Calculated properties

| compound | space group | case | theory | remark | result | experiment |
|---|---|---|---|---|---|---|
| LiCa3SbO6 | R-3c | zinc-for-calcium substitution, site fraction 1/12 | DFT (r2SCAN) | - | lattice constant a 9.390 Å; lattice constant c 10.85 Å; mean distance from the doped site to its 6 nearest neighbours 2.375 Å; change in volume per atom 0.503 % | - |
| Au2Zn2Al | P2/c | silicon-for-aluminum substitution, site fraction 1/6 | r2SCAN+SOC | - | density of states within about 0.4 eV of the Fermi level 0.273 states/eV per atom | - |
| stannite Cu2HgGeTe4 | I-42m | - | DFT (r2SCAN) | - | lattice constant a 6.193 Å; lattice constant c 11.97 Å | a = 6.114, c = 11.928 Å (stannite, 300 K) |
| FeSn4 | P4/mcc | (101) facet, 6.4 Å thick film | DFT (r2SCAN) | doubtful | work function 4.2 eV | - |
| Pt2Ni3Sn4 | P3m1 | (11-20) facet, 6.2 Å thick film | DFT (r2SCAN) | - | density of states within about 0.2 eV of the Fermi level 0.519 states/eV per atom | - |
| HfSnGe2O8 | Imm2 | neutral tin antisite on the germanium site (site 1 of 2), 36-atom supercell, elemental reference states | TPSS | doubtful: it includes the strain energy of another functional's geometry | defect formation energy -0.1 eV | - |
| SrS3 | Aea2 | (010) facet, 16.1 Å thick film | v2-sregTM | - | ionization potential 5.1 eV | - |
| AgCu | P4/nmm | (100) facet, 8.5 Å thick film | hybrid DFT (HSE06) | - | work function 4.2 eV | - |
| Y8FeGa2 | C2/m | (110) surface, 9.5 Å film | DFT (LDA) | - | density of states within about 0.2 eV of the Fermi level 1.285 states/eV per atom | - |
| CoSn8 | P-62m | - | hybrid DFT (HSE06) | - | density of states within about 0.2 eV of the Fermi level 0.434 states/eV per atom | - |
| LuPt2Si2 | P4/nmm | yttrium-for-lutetium substitution, site fraction 1/8 | MACE-MPA-0 (machine-learned potential) | - | substitution energy -0.3 eV | - |
| CsCl-type RhIn | Pm-3m | Cr substituting for Rh, 1 in 16 | DFT (LDA) | - | density of states within about 0.4 eV of the Fermi level 0.534 states/eV per atom; spin polarisation near the Fermi level -1.36 %; net spin moment of the cell 2.467 μB; largest spin moment on one atom 3.004 μB | - |
| Cu2SiSeTe2 | Cmc21 | (100) facet, 12.2 Å thick film | PET-OMat-S+D3(BJ) (machine-learned potential) | - | surface energy 0.4 J/m² | - |
| AgCu9 | P4/mmm | (110) facet, 3.7 Å thick film | DFT (r2SCAN) | - | mean distance to the nearest neighbour 2.451 Å; distance between the film's outermost nuclei 2.138 Å; shortest distance between two atoms 2.416 Å | - |
| CsKI2O6 | Pm | - | DFT (r2SCAN) | doubtful: two programs disagree under PBEsol | energy of formation -1.1 eV per atom | - |
| MnFe2Co | Pmm2 | (110) surface, 5.7 Å film | DFT (PBEsol) | doubtful | spin polarisation near the Fermi level 3.33 % | - |
| Hf2AlN MAX phase | - | neutral hydrogen interstitial, 32-atom simulation cell | DFT (r2SCAN) | - | density of states within about 0.4 eV of the Fermi level 0.321 states/eV per atom | - |
| HgZn3Se2Te2 | P3m1 | bismuth-for-selenium substitution (next to 4 Zn), site fraction 1/8 | MACE-MPA-0 (machine-learned potential) | - | substitution energy 1.9 eV | - |
| Mg2AlGa3Te8 | C2 | - | MACE-MPA-0+D3(BJ) (machine-learned potential) | - | volume 32 Å³ per atom | - |
| La2PdCu | Amm2 | (010) facet, 7.9 Å thick film | vdW-DF-cx | - | work function 2.3 eV | - |
| Rb2CdCl2Br2 | I4/mmm | (001) facet, 8.4 Å thick film | hybrid DFT (HSE06) | - | calculated band gap 4.1 eV | - |
| SrNiCu2 | R-3m | (10-10) surface, 4.7 Å film | WC | - | density of states within about 0.2 eV of the Fermi level 0.511 states/eV per atom | - |
| Ca2PdAu | - | (010) film, about 9 Å thick (on the ordered crystal's own axes), with Pt for the outermost Au | DFT (PBEsol) | - | density of states within about 0.2 eV of the Fermi level 0.344 states/eV per atom | - |
| Pt3Ni4 | R3m | (11-20) surface, 5.3 Å film | DFT (PBEsol) | - | work function 5.1 eV | - |
| In2AsSb | I-42d | (110) facet, 8.9 Å thick film | DFT (PBEsol) | - | electron affinity 4.0 eV | - |
| HfCo5 | F-43m | copper-for-cobalt substitution (16-fold site), site fraction 1/20 | DFT (LDA) | doubtful: it includes the strain energy of another functional's geometry | substitution energy 0.0 eV | - |
| Nb5Al | C2/m | cadmium-for-aluminum substitution, site fraction 1/4 | r2SCAN+D3(BJ)+SOC | - | density of states within about 0.4 eV of the Fermi level 0.880 states/eV per atom | - |
| Zn3Mo2O9 | P21/m | Ga substituting for Zn (site 3 of 3), 1 in 6 | DFT (PBEsol) | - | net spin moment of the cell 1 μB; largest spin moment on one atom 0.241 μB | - |
| K3Na3Cd3Sn2PbS12 | C2 | - | TASK | - | hole mass (harmonic mean over directions) 1.309 m_e; median energy of the optical transitions 7.343 eV | - |
| BiInSb2Te6 | - | arsenic-for-tellurium substitution (next to 1 In and 2 Sb) in a sheet, site fraction 1/12 | DFT (r2SCAN) | - | largest spin moment on one atom 0.142 μB | - |
| YBiO4 | P2/c | (001) facet, 10.9 Å thick film | DFT (r2SCAN) | - | electron affinity 6.1 eV | - |
| InGa5P3As3 | Pmm2 | - | hybrid DFT (HSE06) | - | calculated widest gap near the Fermi level 1.742 eV; calculated gap between filled and empty levels 1.742 eV | - |